First-principles data

W solute diffusion in the bcc Mo lattice / GGA-PBEsol (remark: the same calculation in r2SCAN missed its lab check) / E(substitutional W) − E(most stable W state there) 0.00 eV / energy of substitutional W paired with an Mo-site vacancy, relative to the lowest-energy W state there 2.97 eV
interface diffusion of W along the Ir(111)‖3C-SiC(111) coincidence interface (Si-terminated 3C-SiC), commensurate 4:3 interface supercell, rotated 30°, SiC strained 1.9%/1.9% / r²SCAN (remark: this method missed its lab check; an idealized interface) / E(substitutional W) − E(most stable W state there) 0.00 eV / energy of substitutional W paired with an Ir-site vacancy, relative to the lowest-energy W state there 1.24 eV